{"formula": "Cs2LiInCl6", "sg": "P-3m1", "case": "-0.75% uniaxial deformation along [1-100]", "xc": "r²SCAN", "calculated band gap [eV]": 4.24}
{"formula": "CuNO3", "sg": "R-3c", "xc": "PBEsol", "formation energy [eV per atom]": -0.34}
{"formula": "CaCu2Si", "sg": "R-3m", "xc": "HSE12s", "density of states within about 0.2 eV of the Fermi level [states/eV per atom]": 0.236, "mean Fermi velocity [10⁵ m/s]": 8.013}
{"formula": "SrPdCuGe2", "sg": "I-4m2", "xc": "revTPSS", "formation energy [eV per atom]": -0.55}
{"formula": "MgCdSSe", "sg": "Pmm2", "xc": "BEEF-vdW", "volume [Å³ per atom]": 26.7}
{"formula": "Sc2AgGa3", "sg": "Pmm2", "case": "at 16 GPa", "xc": "BLYP", "volume [Å³ per atom]": 16.5}
{"formula": "As2Se3", "sg": "C2/m", "case": "-3% uniaxial deformation along [100]", "xc": "r2SCAN+rVV10", "calculated smallest direct gap [eV]": 0.753, "measured": "unstrained As2Se3 (phase not stated): smallest direct gap = 2.2 eV (single crystal, optical absorption and photoconduction)"}
{"formula": "K2PbHfTe4", "sg": "P2/m", "case": "at 2 GPa", "xc": "PBEsol", "lowest optical phonon at the zone centre (negative if imaginary) [cm⁻¹]": 33.97}
{"formula": "ErSeF", "sg": "P4/nmm", "case": "using the ErSF cell parameters", "xc": "HSE12s", "net magnetic moment [μB per atom]": 0.98}
{"formula": "GaAlN2", "sg": "R3m", "xc": "PBEsol", "transverse speed of sound in a polycrystal [km/s]": 4.867, "elastic Debye temperature [K]": 725.7}
{"formula": "GaAl5N5Sb", "sg": "P3m1", "xc": "PBEsol", "calculated band gap [eV]": 0.00}
{"formula": "Sr10MgCd", "sg": "I4/mmm", "xc": "MACE-MPA-0 (machine-learned potential)", "volume [Å³ per atom]": 48.3}
{"formula": "Ba2In", "sg": "I4/mcm", "xc": "PBEsol", "remark": "without LO-TO splitting", "highest zone-center phonon frequency [cm⁻¹]": 94}
{"formula": "Y2InSn", "sg": "Amm2", "xc": "N12-SX", "calculated band gap [eV]": 0.00}
{"formula": "FeTe", "sg": "Fm-3m", "xc": "PBEsol", "remark": "not the ground state", "density of states within about 0.2 eV of the Fermi level [states/eV per atom]": 2.176, "mean Fermi velocity [10⁵ m/s]": 2.229, "spin polarisation near the Fermi level [%]": -75.57, "largest spin moment on one atom [μB]": 2.324, "measured": "FeTe (P4/nmm): ordered moment = 2 μB (for Fe)"}
{"formula": "Pb2SnSSe2", "sg": "Imm2", "xc": "r²SCAN", "volume [Å³ per atom]": 28.0}
{"formula": "ZrSn6", "sg": "Fm-3m", "xc": "MACE-MPA-0 (machine-learned potential)", "shear modulus (Hill average) [GPa]": 8.92, "Young's modulus (Hill average) [GPa]": 25.57, "elastic constant C11 [GPa]": 65.96, "elastic constant C12 [GPa]": 62.17, "elastic constant C44 [GPa]": 21.51, "Poisson's ratio (Hill average)": 0.433}
{"formula": "HfTiS2Se2", "sg": "C2/m", "xc": "r2SCAN+rVV10", "remark": "without LO-TO splitting", "highest zone-center phonon frequency [cm⁻¹]": 326}
{"formula": "Mg2PbGeAs4", "sg": "I-4", "xc": "WC", "bulk modulus [GPa]": 50}
{"formula": "Cs2Pd2PtSe4", "sg": "Fmmm", "case": "under biaxial strain of +1.5% in the (010) plane, other dimensions fixed", "xc": "PBEsol", "lowest optical phonon at the zone centre (negative if imaginary) [cm⁻¹]": 40.86}
{"formula": "TiSi3C4", "sg": "P3m1", "case": "+2.4% uniaxial strain along [0001], other dimensions held", "xc": "PBEsol", "energy relative to the unstrained cell [meV/atom]": 8.507, "uniaxial stress, positive in tension [GPa]": 10.29}
{"formula": "MgLa2", "sg": "C2/c", "xc": "HSE06", "calculated band gap [eV]": 0.00}
{"formula": "Cu2Au", "sg": "Cmcm", "xc": "HSE06", "remark": "doubtful: it includes the strain energy of another functional's geometry", "formation energy [eV per atom]": -0.05}
{"formula": "Cs2Hg3Hf2S8", "sg": "P-1", "xc": "PBEsol", "elastic Debye temperature [K]": 127.2}